First-principles data

Q: What does OFR2 give for Sc2GaS in C2/m, no. 12?
A: The average DOS within approximately ±0.4 eV of the Fermi level is 0.394 states/eV per atom.

Task: estimate the r2SCAN+D4 result for CuO in P3221.
Answer: average DOS within approximately ±0.4 eV of the Fermi level 0.658 states/eV per atom

Task: estimate the r2SCAN-L result for YCoRuP2 in F222.
Answer: average DOS within approximately ±0.4 eV of the Fermi level 0.526 states/eV per atom

Task: estimate the r2SCAN+SOC result for Rh6ZnAgGa4 in I4/mmm, no. 139.
Answer: average DOS within approximately ±0.4 eV of the Fermi level 0.326 states/eV per atom and alloy formation enthalpy from the P4/mmm parent compounds Rh3ZnGa2 and Rh3AgGa2 18.84 meV/atom

Task: estimate the hybrid DFT (HSE06) result for La4Pd3O8 in I4/mmm, no. 139 (+0.8% (001) biaxial strain).
Answer: average DOS within approximately ±0.4 eV of the Fermi level 0.132 states/eV per atom, strain energy 2.433 meV/atom and direction-averaged in-plane stress σip (positive for tension) 3.303 GPa

Q: What does DFT (PBEsol) give for ordered Ga0.25Al1.75NAs in R3m, no. 160 (using the GaAl7N4P4 cell parameters)?
A: The average DOS within approximately ±0.4 eV of the Fermi level is 0.148 states/eV per atom.

Q: What does hybrid DFT (HSE06) give for Sc3Rh3Fe2CoCd3 in Imm2, no. 44 (remark: doubtful: it relaxed to a cell whose proportions differ from the given one's by over 8%)?
A: The average DOS within approximately ±0.4 eV of the Fermi level is 0.434 states/eV per atom, the spin polarisation near the Fermi level is -22.72 %, the largest atomic spin magnetic moment is 3.200 μ_B and the alloy formation enthalpy from the F-43m parent compounds ScRhFeCd and ScRhCoCd is 12.81 meV/atom.

Task: estimate the hybrid DFT (HSE06) result for Y3Cu2PdIn3 in P-62m, no. 189.
Answer: average DOS within approximately ±0.4 eV of the Fermi level 0.455 states/eV per atom, Hill shear modulus 39.48 GPa, aggregate Young's modulus Y (VRH) 102.1 GPa, elastic constant C11 136.6 GPa, elastic constant C12 44.78 GPa and elastic constant C13 72.53 GPa

Task: estimate the HISS result for NbCr3C4 in Pm-3m, no. 221.
Answer: average DOS within approximately ±0.4 eV of the Fermi level 0.155 states/eV per atom, spin polarisation near the Fermi level 73.46 %, Hill shear modulus 179.9 GPa, aggregate Young's modulus Y (VRH) 441.4 GPa, highest zone-center phonon frequency of the computed cell 653.1 cm-1 and largest atomic spin magnetic moment 2.614 μ_B

Q: What does hybrid DFT (HSE06) give for ZrVW in Imma, no. 74?
A: The average DOS within approximately ±0.4 eV of the Fermi level is 0.989 states/eV per atom and the highest zone-center phonon frequency of the computed cell is 292.7 cm-1.

Task: estimate the DFT (PBEsol) result for V6Mo3W in Amm2.
Answer: average DOS within approximately ±0.4 eV of the Fermi level 1.032 states/eV per atom, Hill shear modulus 52.22 GPa, aggregate Young's modulus Y (VRH) 145.8 GPa, highest zone-center phonon frequency of the computed cell 297.4 cm-1, alloy formation enthalpy from the I4/mmm parent compounds V3W2 and V3Mo2 1.097 meV/atom and Voigt-Reuss-Hill Poisson ratio ν_VRH 0.396

Task: estimate the AM05 result for CaVNiSb2 in F222, no. 22.
Answer: average DOS within approximately ±0.4 eV of the Fermi level 0.705 states/eV per atom, spin polarisation near the Fermi level 26.47 % and largest atomic spin magnetic moment 1.389 μ_B

Task: estimate the DFT (r2SCAN) result for VGe3S8 in Immm, no. 71 (remark: not the ground state; doubtful).
Answer: average DOS within approximately ±0.4 eV of the Fermi level 0.296 states/eV per atom and highest zone-center phonon frequency of the computed cell 408.0 cm-1

Task: estimate the DFT (PBEsol) result for Ga3N2As in P3m1, no. 156 (+1% (10-10) biaxial strain).
Answer: average DOS within approximately ±0.4 eV of the Fermi level 0.162 states/eV per atom, strain energy 1.579 meV/atom and direction-averaged in-plane stress σip (positive for tension) 1.945 GPa

Task: estimate the DFT (r2SCAN) result for Co2NiCu3Sn6 in R-3 (at 12 GPa).
Answer: average DOS within approximately ±0.4 eV of the Fermi level 0.469 states/eV per atom

Task: estimate the DFT-LDA result for Ta2AgBr12 in P-1, no. 2.
Answer: average DOS within approximately ±0.4 eV of the Fermi level 0.332 states/eV per atom